Computed values

Be1 Co1 Si1 in Imm2 was studied in DFT (r2SCAN), where its computed VBM–CBM gap equals 0.0 eV. Within a study of an altermagnet's splitting in HSE06 (with r²SCAN+U's k-mesh correction), MnO2 in I4/m (remark: from a coarse k-mesh) is found to have an average altermagnetic spin splitting (HSE06) of 0.077 eV. Within DFT (r2SCAN), Be1 F4 Rb2 in Fddd is found to have a computed VBM–CBM gap of 7.1 eV. P2 S6 Sn2 in P1 was studied in hybrid DFT (HSE06), where its computed lowest direct bandgap equals 2.79 eV. Within HSEsol, Al1 Cl4 Hg1 Li1 in I-4 is found to have a magnetization M of 0.0 μB/atom. Os1 Ta3 in Pm-3n was studied in DFT (PBEsol), where its PBEsol temperature derivative of pressure at constant volume and 300 K equals 4.15 MPa/K. Within DFT (r2SCAN), La2Co2I in P63/mmc is found to have a computed VBM–CBM gap of 0.0 eV. C15 LaRh2 in Fd-3m was studied in DFT (r2SCAN), where its mass per unit volume equals 10.22 g/cc, its formation energy with respect to competing phases equals -107 meV/atom, its E_coh equals 5.67 eV/atom and its N(EF) equals 0.41 per eV per atom. Within DFT (PBE), Ti3FeBe3Si2 in P-62m is found to have a bulk modulus of 144 GPa. N3 U2 in P-3m1 was studied in DFT (r2SCAN), where its largest site-resolved magnetic moment equals 1.25 μ_B, its μ0M equals 0.51 T, its absolute value of the spin polarization at EF equals 100 % and its E(lowest non-FM order) − E(FM) equals 102 meV per magnetic atom. Mg2 Pt1 in I4/mcm was studied in DFT (PBE), where its E_form equals -0.7 eV/atom. Within DFT (r2SCAN), Li1 Sb3 Ti5 in P63/mcm is found to have a magnetization M of 0.1 μB/atom. CsCaScTe3 in Cmcm was studied in DFT (PBE), where its average volume per atom equals 40 Å³ per atom. Br1 Cl1 Pt1 in P-1 was studied in hybrid DFT (HSE06), where its computed lowest direct bandgap equals 2.43 eV. Within hybrid DFT (HSE06), La3 Li3 Sb4 in I-43d is found to have a computed lowest direct bandgap of 0.62 eV. Within hybrid DFT (HSE06), Ba1 Be1 O4 Si1 in F-43m is found to have a computed VBM–CBM gap of 5.6 eV.